Task: estimate the PBEsol result for BaVAsO6 [P-31m].
Answer: me* 1.59 mₑ

Q: What does WC give for AgNiSn intermetallic [F-43m]?
A: The computed band gap Eg is 0.00 eV.